r2SCAN+rVV10 run on Mn3Al4 in I4/mmm finished: mean density of states in a window of roughly ±0.4 eV centred on EF = 0.568 states/eV per atom, spin polarization near EF = -39.80 %, maximum site-projected spin moment = 3.495 μB
r2SCAN+SOC run on Nb8AsP7 in Amm2, C substitutional on P (site 3 of 5), 1 out of 14 (remark: doubtful: it includes the strain energy of another functional's geometry) finished: substitutional energy = 2.57 eV
DFT-HSE06 run on BaLa2S4 in I-42d, Rb substitutional on Ba, 1 out of 4 finished: theoretical width of the largest electronic gap close to EF = 2.794 eV, theoretical HOMO-LUMO gap = 0.000 eV, cell spin magnetic moment = 1 μB, maximum site-projected spin moment = 0.124 μB
DFT-HSE06 run on (010)-oriented YIr2B2 surface in Fddd, 4.6 Å thick (remark: doubtful: it includes the strain energy of another functional's geometry) finished: surface energy γ = 2.06 J/m2
PET-MAD-S 1.6 (machine-learned potential) run on (001)-oriented CsGaSe2 surface in C2/c, 11.3 Å thick finished: surface energy γ = 0.37 J/m2
DFT-PBEsol run on NbGe2 in P3_212, Zr substitutional on Nb, 1 out of 9 finished: a-axis length = 4.959 Å, lattice parameter c = 6.784 Å, ⟨d⟩ from the doped site to its 10 NNs = 2.820 Å, ΔV_atom/V_atom = 1.118 %
DFT-r2SCAN run on Ag2HgSiSe2Te2 in C2, neutral Cu interstitial, supercell size: 32 atoms finished: maximum atomic displacement in the host lattice = 0.948 Å
DFT (LDA) run on (101)-oriented YCoSb2 surface in P4/nmm, 7.8 Å thick (remark: doubtful: it includes the strain energy of another functional's geometry) finished: surface energy γ = 1.07 J/m2
r2SCAN+rVV10 run on Co9B2Ge4 in I-42m, neutral B vacancy, 30-atom cell, from the pure elements (remark: doubtful: it includes the strain energy of another functional's geometry) finished: formation enthalpy = 2.07 eV
r2SCAN+SOC run on (10-11)-oriented Au4InGa2 surface in R-3m, 7.3 Å thick (remark: doubtful: it includes the strain energy of another functional's geometry) finished: surface energy γ = 0.65 J/m2
PET-OMat-S (machine-learned potential) run on HgZnS2 in P-4m2, In substitutional on Hg, 1 out of 8 finished: substitutional energy = -0.77 eV
PET-OMat-S (machine-learned potential) run on SrBeAsH in P4/nmm, neutral As-on-Be antisite, 32-atom cell, from the pure elements finished: formation enthalpy = 2.83 eV
DFT (LDA) run on (101)-oriented Y3Ag2In surface in P4/mmm, 10.3 Å thick finished: mean density of states in a window of roughly ±0.2 eV centred on EF = 1.177 states/eV per atom
DFT-r2SCAN run on Ga4Al2NP5 in P3m1, neutral Al vacancy defect (site 2 of 2), supercell size: 36 atoms finished: maximum site-projected spin moment = 0.374 μB
WC run on LaCo2AsN in Cmcm, (100) surface, 5.6 Å film finished: mean density of states in a window of roughly ±0.2 eV centred on EF = 0.991 states/eV per atom, spin polarization near EF = -4.60 %, maximum site-projected spin moment = 0.414 μB
vdW-DF3-opt2 run on CaLa4Au5, slab model of the (110) surface, ~10 Å slab cut parallel to {110} of the cubic parent structure, with Y occupying the outermost Ca sites finished: theoretical VBM–CBM gap = 0.00 eV